Computed values

Formula & Symmetry & Case & Functional & Remark & Result \\
\hline
wurtzite AlN & - & calcium-magnesium pair (CaAl–MgAl), charge -1, spin 1/2, about Cs symmetry, nucleus: N with 4 Al at 1.86 to 1.91 Å, 2.8 Å from the atom with the most spin, mean of 2 alike & DD-PBE0 on HSE06 geometries & - & isotropic hyperfine parameter A$_{iso}$ of ¹⁴N 3.97 MHz; ¹⁴N dipolar HFCC A$_{dip}$ (A∥ = A$_{iso}$ + 2A_dip) 2.77 MHz; C$_Q$(¹⁴N) 0.13 MHz; spin density integrated over the atom's Voronoi cell 0.047 electrons \\
cubic BN & - & antisite nitrogen on the boron sublattice (NB), charge +1, spin 1/2, about C3v symmetry, nucleus: N with 4 B at 1.55 to 1.57 Å, 2.4 Å from the atom with the most spin, mean of 3 alike & DFT-HSE06 & - & isotropic hyperfine parameter A$_{iso}$ of ¹⁴N 6.17 MHz; ¹⁴N dipolar HFCC A$_{dip}$ (A∥ = A$_{iso}$ + 2A_dip) 1.43 MHz; C$_Q$(¹⁴N) -0.17 MHz; electric field gradient asymmetry parameter 0.23; spin density integrated over the atom's Voronoi cell 0.022 electrons; integrated s spin density inside the atomic PAW sphere 0.002 electrons \\
β-Si$_3$N$_4$ & P6$_3$/m & cadmium substituting for silicon (CdSi), charge 0, spin 1, about Cs symmetry, nucleus: N with 2 Si at 1.64 to 1.66 Å and 1 Cd at 2.03 Å, 3.41 Å from the atom with the most spin, mean of 2 alike & DFT-HSE06 & - & isotropic hyperfine parameter A$_{iso}$ of ¹⁴N 1.40 MHz; ¹⁴N dipolar HFCC A$_{dip}$ (A∥ = A$_{iso}$ + 2A_dip) 1.30 MHz; C$_Q$(¹⁴N) -1.60 MHz; electric field gradient asymmetry parameter 0.03; spin density integrated over the atom's Voronoi cell 0.049 electrons; integrated s spin density inside the atomic PAW sphere 0.002 electrons \\
wurtzite GaN & - & calcium-fluorine pair (CaGa–FN), charge 0, spin 1/2, about C1 symmetry, nucleus: N with 4 Ga at 1.95 to 1.96 Å, 1.96 Å from the atom with the most spin & r²SCAN on HSE06 geometries & this charge is never the stable one; in a test radical the isotropic part was over 25% off the all-electron value & isotropic hyperfine parameter A$_{iso}$ of ¹⁴N 20.8 MHz; ¹⁴N dipolar HFCC A$_{dip}$ (A∥ = A$_{iso}$ + 2A_dip) 2.27 MHz \\
Si$_2$N$_2$O & Cmc2$_1$ & bismuth substituting for silicon (BiSi), charge 0, spin 1/2, about C1 symmetry, nucleus: N with 2 Si at 1.68 Å and 1 Bi at 2.11 Å, 3.95 Å from the atom with the most spin & DD-PBE0 on HSE06 geometries & - & isotropic hyperfine parameter A$_{iso}$ of ¹⁴N 45.1 MHz; ¹⁴N dipolar HFCC A$_{dip}$ (A∥ = A$_{iso}$ + 2A_dip) 12.8 MHz; C$_Q$(¹⁴N) -2.59 MHz; spin density integrated over the atom's Voronoi cell 0.233 electrons \\